Simulation summary

bare Al(111), band of the bend of CH bonded to two C and Ru (the 6th highest in wavenumber of 6 such; 3 modes per cell) at the reacting site after the step RuCp2 → Ru(C5H5)* + C5H5*, 1.1 nm² cell by PBEsol (remark: not checked against measurements; the product may have lower forms) => infrared intensity (per cell, field normal to the surface) 43 km/mol
otherwise H-saturated Si(110) surface, band of the bend of SiH bonded to Ge and two Si (2 modes per cell) at the reacting site after the step B2H6(g) → BH3* + BH3(g) (at two bonded surface atoms (bare Ge and bare Ge)), in-plane cell area of 1.3 nm² by PBEsol (remark: not checked against measurements; the product may have lower forms) => infrared intensity (per cell, field normal to the surface) 0.8 km/mol
amorphous InGaZnO4 with 6.9 OH per nm², band of the O-H stretch of hydrogen-bonded OH bonded to two Zn (one mode per cell) at the reacting site after the step O-SiH2(NEt2)* + H2O → O-SiH2(OH)* + HNEt2 (earlier: SiH2(NEt2)2 binds at O-H and loses NEt2 as HNEt2), 1.2 nm² cell by rev-vdW-DF2 (remark: not checked against measurements; one small patch, and a learned potential made the glass; the product may have lower forms) => infrared intensity (per cell, field normal to the surface) 46 km/mol
bare germanium (001) surface with a 2×1 reconstruction, band of the Ge-H stretch of GeH bonded to three Ge (one mode per cell) at the reacting site after the step SiH2Cl2(g) → SiHCl2* + H* (at the two atoms of one dimer (bare Ge and bare Ge)), in-plane cell area of 2.6 nm² by PBEsol (remark: not checked against measurements; the product may have lower forms) => infrared intensity (per cell, field normal to the surface) 15 km/mol
hydroxylated hexagonal La2O3(0001), with 10.0 OH per nm², band of the O-H stretch of OH bonded to three La (one mode per cell) at the reacting site after the step O-H* + O-HfCl3* → (O)2HfCl2* + HCl (earlier: HfCl4 binds at O-H and loses Cl as HCl), 1.2 nm² cell by PBEsol (remark: not checked against measurements; one of several forms of this termination; the product may have lower forms) => infrared intensity (per cell, field normal to the surface) 15 km/mol
(-111) facet of monoclinic HfO2 hydroxylated to 2.3 terminal and 2.3 bridging OH sites per nm², band of the bend of OH bonded to two Hf (the higher in wavenumber of 2 such; 2 modes per cell) at the reacting site after the step O-H* + MoOCl4 → O-MoOCl3* + HCl, in-plane cell area of 1.3 nm² by rev-vdW-DF2 (remark: not checked against measurements; other bonds also changed, which the equation doesn't show; the product may have lower forms) => infrared intensity (per cell, field normal to the surface) 5.6 km/mol
α-cristobalite SiO2(101) with 4.9 single silanols per nm², band of the Si-O stretch of O bonded to In and Si (one mode per cell) at the reacting site after the step O-SiMe3* + InMe3 → O-InMe2* + SiMe4 (earlier: SiMe3(NMe2) binds at O-H and loses NMe2 as HNMe2), 1.6 nm² cell by r2SCAN+rVV10 (remark: not checked against measurements; the product may have lower forms) => infrared intensity (per cell, field normal to the surface) 160 km/mol
β-Si3N4(0001) covered with NH2 (6.0 nm⁻²) and NH (6.0 nm⁻²), band of the scissor of NH2 bonded to Si (mixed with the scissor of NH2 bonded to Hf; one mode per cell) at the reacting site before the step N-Hf(NH2)(NMe2)2* + NH3 → N-Hf(NH2)2(NMe2)* + HNMe2 (earlier: Hf(NMe2)4 binds at N-H and loses NMe2 as HNMe2, then NH3 replaces the grafted group's NMe2 with NH2, releasing HNMe2), in-plane cell area of 1.5 nm² by r2SCAN+rVV10 (remark: not checked against measurements) => infrared intensity (per cell, field normal to the surface) 0.0 km/mol
bare Ru(0001), band of the C-H stretch of CH3 bonded to N (the 2nd highest in wavenumber of 4 such; 4 modes per cell) at the reacting site after the step Ti(NMe2)4 → Ti(NMe2)3* + NMe2*, 1.0 nm² cell by PBEsol (remark: not checked against measurements; the product may have lower forms) => infrared intensity (per cell, field normal to the surface) 27 km/mol
bare rhodium (111) substrate, band of the C-H stretch of CH3 bonded to C (mixed with the C-H stretch of CH2 bonded to C and two Rh; the higher in wavenumber of 2 such; one mode per cell) at the reacting site before the step Et* + H* → C2H6 (earlier: C2H6 dissociates at a bond to H), in-plane cell area of 1.0 nm² by r2SCAN+rVV10 (remark: not checked against measurements) => infrared intensity (per cell, field normal to the surface) 7.9 km/mol
bare molybdenum (110) substrate, band of the antisymmetric C-H stretch of CH3 bonded to Ga (2 modes per cell) at the reacting site after the step GaMe3 → GaMe2* + Me*, in-plane cell area of 1.1 nm² by r2SCAN+rVV10 (remark: not checked against measurements; the product may have lower forms) => infrared intensity (per cell, field normal to the surface) 0.7 km/mol